* trigonal Ge2As2Te5 (P-3m1), -2.4% (10-10) biaxial strain: r2SCAN+rVV10 unit cell dimension c 16.45 Å, density 6.496 g/cm^3, mean distance to the closest neighbouring atom 2.859 Å, shortest bond length from Ge to its first coordination sphere 2.898 Å, longest Ge bond length in the first coordination shell 2.944 Å, out-of-plane strain normal to (10-10) 1.407 % [measured: unstrained Ge2As2Te5 (trigonal, P-3m1): a = 4.084, c = 17.01 Å, density = 6.3 g/cm³ (X-ray density)]